r2SCAN on r2SCAN+rVV10 geometries predicts that a surface Ru atom (bonded to 2 H and 9 Ru; level with the adsorbate-free surface's top heavy atom; one of 3 alike) beside reacted Hf(NEt2)4 (turned into C16H41HfN4 (with H from the slab, with no bond to the surface)) on H/Ru(0001) (1 ML, fcc hollow) (surface coverage 0.63 nm⁻²) (remark: other products may be lower) has an atoms-in-molecules (AIM) charge on Ru in the ground state of 0.10 e and a net Bader charge of the core-ionized ruthenium atom, core-hole charge included of -0.21 e.